Calculated properties

Task: estimate the transition-state theory on rev-vdW-DF2//r²SCAN+rVV10 (no better than guessing on published processes) result for the initial uptake of MoCl5 after the inhibitor trimethoxy(propyl)silane (100 Pa; a layer with a one-molecule gap in each cell wherever it stays) on pristine Cu(111) compared to a-SiO2 with a surface OH density of 4.1 per nm² (precursor at 10 Pa) (remark: this method missed its lab check on sticking probabilities; first steps on ideal surfaces, not a film's selectivity; one patch of a glass that a learned potential made; the slab has a lower form; this approach missed its lab check on selectivity; uptake on Cu(111) may be too high; uptake on SiO2 may be too low).
Answer: log10 of the uptake selectivity for Cu(111) over SiO2 (ratio of rates) at 250 °C 2.0, log10 of the uptake selectivity for Cu(111) over SiO2 (ratio of rates) at 400 °C 2.5 and log10 of the uptake selectivity for Cu(111) over SiO2 (ratio of rates) at 550 °C 1.9